## SrNiO3 (Pm-3m), Mg substituting for Ni, 1 in 8
DFT-r2SCAN results
unit cell dimension a: 3.815 Å
⟨d⟩ from the doped site to its 6 NNs: 2.009 Å
volume change per atom: 1.063 %

## Zn3S2Se (Pm, monoclinic), substitutional In on the Zn site (In_{Zn}) (site 4 of 6), site fraction 1/12
DFT-r2SCAN results
unit cell dimension a: 6.746 Å
unit-cell edge length b: 3.936 Å
c lattice constant: 9.646 Å
⟨d⟩ from the doped site to its 4 NNs: 2.614 Å
volume change per atom: 3.707 %

## GaIn3PSb3 (R3m, rhombohedral), substitutional Se on the P site (Se_{P}), site fraction 1/4
DFT-r2SCAN results
unit cell dimension a: 4.491 Å
c lattice constant: 43.62 Å
⟨d⟩ from the doped site to its 4 NNs: 2.803 Å
volume change per atom: 1.815 %

## Mo2S3Te (Pmm2, orthorhombic)
r²SCAN+rVV10 results
unit cell dimension a: 3.261 Å
unit-cell edge length b: 13.15 Å
c lattice constant: 5.620 Å

## Zn2Cd4Se5Te (P3m1, trigonal), substitutional Br on the Se site (Br_{Se}) (site 2 of 5), site fraction 1/15
DFT-r2SCAN results
unit cell dimension a: 4.287 Å
c lattice constant: 21.31 Å
⟨d⟩ from the doped site to its 4 NNs: 2.890 Å
volume change per atom: 1.774 %

## Al3P2As (Pm), Ga substituting for Al (site 5 of 6), 1 in 12
DFT-r2SCAN results
unit cell dimension a: 6.791 Å
unit-cell edge length b: 3.920 Å
c lattice constant: 9.595 Å
⟨d⟩ from the doped site to its 4 NNs: 2.408 Å
volume change per atom: -0.074 %

## NiBiAsO5 (P-1), Co substituting for Ni, 1 in 4
DFT-HSE06 results
unit cell dimension a: 5.277 Å
unit-cell edge length b: 6.762 Å
c lattice constant: 6.876 Å
⟨d⟩ from the doped site to its 6 NNs: 2.116 Å
volume change per atom: 0.587 %

## Zn3In2Se6 (R3), Br substituting for Se (site 1 of 4), 1 in 18
DFT-r2SCAN results
unit cell dimension a: 7.045 Å
c lattice constant: 20.18 Å
⟨d⟩ from the doped site to its 4 NNs: 2.937 Å
volume change per atom: 2.066 %

## MnBa2O3 (C2/c, monoclinic)
DFT-r2SCAN results
remark: not the ground state
unit cell dimension a: 5.877 Å
unit-cell edge length b: 11.53 Å
c lattice constant: 12.69 Å
angle β between the conventional lattice vectors a and c: 93.43 degrees

## Zn6Zr5Y (Immm, orthorhombic)
DFT-r2SCAN results
unit cell dimension a: 4.749 Å
unit-cell edge length b: 6.718 Å
c lattice constant: 14.25 Å
density ρ: 6.848 g/cm^3
average distance from each atom to its closest neighbor: 2.871 Å
minimum distance between any two atoms: 2.859 Å

## Al2NiFe (P4/mmm, tetragonal), substitutional Cu on the Ni site (Cu_{Ni}), site fraction 1/8
DFT-r2SCAN results
unit cell dimension a: 2.883 Å
c lattice constant: 5.600 Å
⟨d⟩ from the doped site to its 14 NNs: 2.674 Å
volume change per atom: 0.560 %

## HfLi2K2Se4 (C2/m, monoclinic)
DFT-HSE06 results
unit cell dimension a: 14.98 Å
unit-cell edge length b: 4.033 Å
c lattice constant: 7.737 Å
density ρ: 4.442 g/cm^3
average distance from each atom to its closest neighbor: 2.689 Å
angle β between the conventional lattice vectors a and c: 110.3 degrees

## Cu4AuLa2Si3 (C222, orthorhombic), substitutional Ga on the Si site (Ga_{Si}) (4-fold site), site fraction 1/9
DFT-PBEsol results
unit cell dimension a: 5.901 Å
unit-cell edge length b: 5.909 Å
c lattice constant: 9.906 Å
⟨d⟩ from the doped site to its 4 NNs: 2.597 Å
volume change per atom: 0.542 %

## Zn4CdS3Te2 (Imm2, orthorhombic)
DFT-r2SCAN results
unit cell dimension a: 4.068 Å
unit-cell edge length b: 4.105 Å
c lattice constant: 28.81 Å
density ρ: 5.006 g/cm^3
average distance from each atom to its closest neighbor: 2.445 Å
minimum distance between any two atoms: 2.379 Å

## ZnPdLa2O6 (R-3, rhombohedral), substitutional Ga on the Zn site (Ga_{Zn}), site fraction 1/4
DFT-r2SCAN results
unit cell dimension a: 5.675 Å
c lattice constant: 13.33 Å
⟨d⟩ from the doped site to its 6 NNs: 1.979 Å
volume change per atom: 0.085 %

## AuPd9Co2 (P4/mmm, tetragonal), substitutional Fe on the Co site (Fe_{Co}), site fraction 1/8
DFT-PBEsol results
unit cell dimension a: 3.843 Å
c lattice constant: 11.56 Å
⟨d⟩ from the doped site to its 12 NNs: 2.696 Å
volume change per atom: 0.156 %